First-principles data

formula  space group  system  theory  remark  surface energy [J/m2]
TiAl2(100)  Pmmn, orthorhombic  7.7 Å slab  PBEsol  -  1.60
NbPtGe(010)  P21/m, monoclinic  5.8 Å slab  r2SCAN+SOC  doubtful: it includes the strain energy of another functional's geometry  1.98
MgLaGa2Al(100)  I-4m2, tetragonal  10.8 Å slab  HSE06  doubtful: it includes the strain energy of another functional's geometry  1.08
CsBr3(11-20)  R-3m, rhombohedral  9.6 Å slab  HISS+SOC  doubtful: it includes the strain energy of another functional's geometry  0.07
AlB2PAs2(100)  Imm2, orthorhombic  7.0 Å slab  WC  doubtful: it includes the strain energy of another functional's geometry  1.10
Mg3Sc3Pd2Au(10-10)  P-62m, hexagonal  12.4 Å slab  HSE06  doubtful: it includes the strain energy of another functional's geometry  1.22
YZrPSe  R3m  (11-20) surface, 3.8 Å film  PBEsol  -  1.31
MoAl4  I4/m  (001) surface, 10.5 Å film  r2SCAN+SOC  doubtful: it includes the strain energy of another functional's geometry  1.90
VWSn(101)  I4/mmm, tetragonal  6.2 Å slab  PET-OMat-S (machine-learned potential)  -  1.94
Hf4ZnAlN2  P-6m2  (11-20) surface, 6.4 Å film  r2SCAN  -  2.03
Pt2Cu(001)  Pnma, orthorhombic  8.1 Å slab  r2SCAN  -  1.82
MoPd3(100)  I4/mmm, tetragonal  3.8 Å slab  HSE06  doubtful: it includes the strain energy of another functional's geometry  1.92
Hg3STe2(010)  Cmc21, orthorhombic  3.8 Å slab  r2SCAN+D3(BJ)  -  0.22
LaHg2  P6/mmm  (11-20) surface, 10.0 Å film  r2SCAN  -  0.92
CdZn3Te4(11-20)  R3m, rhombohedral  6.5 Å slab  PET-OMat-S (machine-learned potential)  -  0.22
La4YSn3(101)  I4/mcm, tetragonal  11.1 Å slab  PBEsol  -  0.97